DFT (r2SCAN) run on W substitutional for Cu at the θ-CuAl2 (211) twin boundary, solute swapped for a Cu atom 2.8 Å from the plane of the boundary, one per 0.74 nm² of boundary area (remark: not checked against measurements) finished: segregation energy from a substitutional site in bulk CuAl2 (negative if bound) = -0.33 eV
DFT (PBEsol) run on Al substituting for Cu at the coincidence interface of Al-terminated θ-CuAl2(001) with N-terminated WC-type TaN(0001), 3:15 surface-cell coincidence at 15° rotation, TaN strained by 0.1% and -3.7%, one antisite atom per 1.08 nm² (remark: not checked against measurements; an idealized interface, with no sites tried inside the TaN) finished: segregation energy from a substitutional site in bulk CuAl2 (negative if bound) (most stable site) = -0.74 eV